Compound & Symmetry & Case & Theory & Remark & Result & experiment \\
\hline
MoTi4N5 & I4/mmm, tetragonal & - & r²SCAN & - & mean density of states in a window of roughly ±0.2 eV centred on EF 0.425 states/eV per atom; G_Hill 166.1 GPa; Hill Young's modulus EH 422.3 GPa; second-order elastic constant C11 550.7 GPa; second-order elastic constant C12 246.6 GPa; second-order elastic constant C13 133.8 GPa & - \\
cadmium metatantalate (CdTa2O6) & P42/mnm, tetragonal & - & GGA-PBEsol & - & ρ_calc 8.470 g/cm3; mean distance to the closest neighbouring atom 2.013 angstrom; lattice parameter along the a axis 4.869 angstrom; lattice parameter c 9.433 angstrom; ⟨dNN⟩ (Cd site, 6-fold coordination) 2.288 angstrom & - \\
Ga6Al2P5Sb3 & R3m, rhombohedral & - & PET-OMAD-S (machine-learned potential) & - & atomic volume 23.2 A^3/atom & - \\
γ-nitrogen (N) & - & at 1 GPa & HSE06+D3 & - & lattice parameter c 5.078 angstrom; ρ_calc 1.287 g/cm3; mean distance to the closest neighbouring atom 1.101 angstrom & N2 (solid) at ambient pressure: density 1035 kg/m³ \\
CaPd4O8 & R-3m & +3% biaxial strain in the (0001) plane & LDA & - & calculated electronic band gap 0.00 eV & - \\
NbMoAuAl5 & Pmm2 & - & PET-OMAD-S (machine-learned potential) & - & G_Hill 78.28 GPa; Hill Young's modulus EH 197.3 GPa; Voigt-Reuss-Hill Poisson ratio ν_VRH 0.261; polycrystalline P-wave velocity 5.873 km s⁻¹; transverse elastic wave velocity in the polycrystal 3.342 km s⁻¹; Debye temperature from elastic wave velocities 444.3 K & - \\
copper germanide (Cu3Ge) & Pm-3m, cubic & at 9 GPa & r²SCAN & doubtful: the average over energy may be far from the value at the Fermi level itself, and can even change the other way & mean density of states in a window of roughly ±0.4 eV centred on EF 0.278 states/eV per atom & - \\
Fe5Al6 & Immm, orthorhombic & +1% biaxial strain in the (010) plane & PET-OMat-S (machine-learned potential) & - & E_strain 1.501 meV per atom; average of the two in-plane principal stresses (tension taken as positive) 1.846 GPa & - \\
CO2-III & Cmce & at 2 GPa & rev-vdW-DF2 & - & lowest optical phonon frequency at Γ (imaginary shown as negative) 82.43 cm⁻¹ & - \\
Ca4MgIn3 & R-3m, rhombohedral & - & r²SCAN & - & second-order elastic constant C33 87.82 GPa; second-order elastic constant C44 19.56 GPa; Voigt-Reuss-Hill Poisson ratio ν_VRH 0.234; polycrystalline P-wave velocity 4.142 km s⁻¹; transverse elastic wave velocity in the polycrystal 2.441 km s⁻¹; Debye temperature from elastic wave velocities 263.0 K & - \\
Sc5SeS4 & Immm, orthorhombic & -1.5% uniaxial strain along [100] & PET-OMAD-S (machine-learned potential) & - & atomic volume 17.5 A^3/atom & - \\
InCdTiCl6 & P312 & - & WC & - & calculated electronic band gap 0.00 eV & - \\
TlCu2BiCl6 & R-3, rhombohedral & - & SevenNet-0 (machine-learned potential) & - & formation energy -0.86 eV per atom & - \\
Hf5N4 & I4/m, tetragonal & -3.6% biaxial strain in the (110) plane & GGA-PBEsol & - & atomic volume 12.0 A^3/atom & - \\
Ag2Cu2O3 & I41/amd, tetragonal & at 9 GPa & PBEsol+SOC & - & maximum absolute site-resolved orbital moment m_orb 0.004 Bohr magnetons & - \\
Sb2Se2Te & R-3m, rhombohedral & at 1 GPa & LDA & - & calculated lowest direct band-gap energy E_dir 0.274 eV & - \\
TaTi3C2Al2 & Pmm2 & - & PET-OMat-S (machine-learned potential) & - & atomic volume 14.9 A^3/atom & - \\
Ga2Te2ClBr & P-1, triclinic & P-1 order with 50% unlike pairs & HSE06+D3(BJ) & - & calculated electronic band gap 1.91 eV & - \\
ZnAl2O4 & P-42m & on the lattice of CdAl2O4 & GW (G0W0@r2SCAN) & - & calculated lowest direct band-gap energy E_dir 4.992 eV & - \\
PdSnF6 & R-3m, rhombohedral & on the lattice of PdPbF6 & GGA-PBEsol & - & second-order elastic constant C11 24.30 GPa; second-order elastic constant C12 71.84 GPa; second-order elastic constant C13 48.14 GPa; second-order elastic constant C33 132.8 GPa; second-order elastic constant C44 19.17 GPa & - \\
ScNi6Bi & P4/mmm, tetragonal & - & SevenNet-l3i5 (machine-learned potential) & - & G_Hill 49.69 GPa; Hill Young's modulus EH 134.0 GPa; second-order elastic constant C11 218.7 GPa; second-order elastic constant C12 102.3 GPa; second-order elastic constant C13 122.4 GPa; second-order elastic constant C33 194.3 GPa & - \\
CdHgZn2S4 & Ama2, orthorhombic & - & GGA-PBEsol & - & atomic volume 22.0 A^3/atom & - \\
Cu10AlIn & P-62m, hexagonal & - & LDA & - & formation energy -0.04 eV per atom & - \\
WCo4Rh4 & Cm, monoclinic & +2% biaxial strain in the (100) plane, other dimensions held & HSE06 & - & mean density of states in a window of roughly ±0.2 eV centred on EF 0.442 states/eV per atom; spin polarization near the Fermi level -33.32 %; highest spin magnetic moment among all atomic sites 2.275 Bohr magnetons & - \\
CsInMo2O8 & P-3m1, trigonal & -1.2% uniaxial strain along [11-20] & r²SCAN & - & E_strain 0.595 meV per atom; uniaxial stress σ (positive in tension) -0.704 GPa & - \\
B11 TiAu & P4/nmm, tetragonal & - & r²SCAN & - & calculated electronic band gap 0.00 eV & - \\
Hf2ZrCrN4 & Pmmm & - & r²SCAN & - & magnetic moment per atom 0.36 μB per atom & - \\
SnHBr3 & P63, hexagonal & - & MACE-MPA-0+D3(BJ) (machine-learned potential) & - & lowest optical phonon frequency at Γ (imaginary shown as negative) 39.73 cm⁻¹ & - \\
AlB3N3P & Imm2, orthorhombic & - & r2SCAN+D3(BJ) & doubtful & mean density of states in a window of roughly ±0.2 eV centred on EF 0.146 states/eV per atom & - \\
chromium titanium aluminum carbide (TiCr2AlC2) & P63/mmc, hexagonal & +1% uniaxial strain along [0001] & r²SCAN & - & mean density of states in a window of roughly ±0.4 eV centred on EF 0.510 states/eV per atom; spin polarization near the Fermi level 30.15 %; highest spin magnetic moment among all atomic sites 1.552 Bohr magnetons & - \\
open-framework silicon (Si24) & - & +1.6% uniaxial strain along [001], other dimensions held & HSE06 & - & calculated electronic band gap 1.09 eV & unstrained Si (orthorhombic o-Si24 (CAS zeolite type), Cmcm): band gap 1.3 eV (quasidirect, approximate) \\
KNaZnCdSbAs & P3m1, trigonal & - & LDA & - & atomic volume 25.3 A^3/atom & - \\